1. AuY₂ [No. 62]: DFT (r2SCAN) calculated bandgap energy 0.00 eV
2. BiPbAgF₆ [No. 163]: hybrid DFT (HSE06) calculated bandgap energy 4.58 eV
3. Hf2Se3 [C2/c]: DFT (r2SCAN) calculated bandgap energy 0.00 eV
4. Ta₃Zn₂Bi₃O₁₄ [No. 166]: hybrid DFT (HSE06) calculated bandgap energy 3.65 eV
5. Li4I3Br [Pmn21]: hybrid DFT (HSE06) calculated bandgap energy 5.53 eV
6. SnCuTi₂ [No. 123]: DFT (r2SCAN) calculated bandgap energy 0.00 eV
7. Cs₂SCl₆ [No. 225]: hybrid DFT (HSE06) calculated bandgap energy 2.93 eV
8. YGaTe2 [R-3m]: hybrid DFT (HSE06) calculated bandgap energy 0.19 eV
9. RuNiCoNb [No. 47]: DFT (r2SCAN) calculated bandgap energy 0.00 eV
10. Pd3Pb2S2 [R-3m]: hybrid DFT (HSE06) calculated bandgap energy 0.00 eV
11. Sr₂BrClF₂ [No. 99]: hybrid DFT (HSE06) calculated bandgap energy 6.88 eV
12. Cu8Se3S3 [R-3m]: hybrid DFT (HSE06) calculated bandgap energy 0.00 eV
13. Au₆MgGe₂ [No. 12]: hybrid DFT (HSE06) calculated bandgap energy 0.00 eV
14. Pd₂Rh₂Ca₃As₄ [No. 164]: hybrid DFT (HSE06) calculated bandgap energy 0.00 eV
15. Cs4Ca3H10 [I4/mmm]: hybrid DFT (HSE06) calculated bandgap energy 4.10 eV
16. Er-124 (Cu₄ErBa₂O₈): hybrid DFT (HSE06) (remark: 4f levels left out) calculated bandgap energy 0.00 eV
17. PtCu₂CsCl₈ [No. 148]: r2SCAN+U+rVV10 calculated bandgap energy 0.00 eV
18. Sn₅Co₂Y₄ [No. 12]: DFT (r2SCAN) calculated bandgap energy 0.00 eV
19. Na2YUTe4 [P2/m]: hybrid DFT (HSE06) calculated bandgap energy 0.76 eV
20. VNaBr₄ [No. 2]: hybrid DFT (HSE06) calculated bandgap energy 2.41 eV
21. N2TeS2 [C2/m]: hybrid DFT (HSE06) calculated bandgap energy 1.08 eV
22. Na3Ho2SbSe6 [C2/m]: hybrid DFT (HSE06) (remark: 4f levels left out) calculated bandgap energy 2.77 eV
23. TlPrIn2I6 [R3]: hybrid DFT (HSE06) (remark: 4f levels left out) calculated bandgap energy 2.88 eV
24. Sr2ScZrO6 [C2/m]: hybrid DFT (HSE06) calculated bandgap energy 0.00 eV
25. BiZrHf [No. 107]: DFT (r2SCAN) calculated bandgap energy 0.00 eV
26. anti-Ruddlesden–Popper Ba₄As₂O: hybrid DFT (HSE06) calculated bandgap energy 1.24 eV
27. Gd₅O₁₀Te₂I₃ [No. 12]: hybrid DFT (HSE06) calculated bandgap energy 3.55 eV
28. PdSr₂H₆ [No. 139]: hybrid DFT (HSE06) calculated bandgap energy 0.00 eV
29. C5H6N4 [P-1]: r2SCAN+rVV10 calculated bandgap energy 3.06 eV
30. OsBr₂F₂ [No. 65]: r2SCAN+rVV10 calculated bandgap energy 1.30 eV
31. GaRh₂Sc₆ [No. 71]: DFT (r2SCAN) calculated bandgap energy 0.00 eV
32. ZnGa2VO6 [C2/c]: hybrid DFT (HSE06) calculated bandgap energy 2.94 eV